| Crystal | System | Theory | Remark | 0/-1 CTL relative to the Si0.75Ge0.25 VBM [eV] |
|---|---|---|---|---|
| interstitial H near the SiO2/Si0.75Ge0.25(110) interface, with the Si0.75Ge0.25 strained to Si | 0.1-Å depth in Si0.75Ge0.25 relative to interface 2, 2 Si first neighbours at q = +1 versus 1 at q = -1 | HISS | one site in one model; a metastable level in HSE06; the same calculation in HSE06 missed its lab check | 0.47 |